rev-vdW-DF2 run on CH2OH adsorbed on CO-precovered Ir(211) with 9.1 CO per nm², lateral cell area: 1.09 nm² (remark: the layer rearranges into a higher form than its reference, and a lower one may exist) finished: shortest bond from adsorbate C to surface Ir = 2.08 Å, shortest bond from adsorbate O to surface Ir = 2.18 Å, C-H bond length within the adsorbate = 1.10 Å, C-O bond length within the adsorbate = 1.47 Å, O-H bond length within the adsorbate = 0.98 Å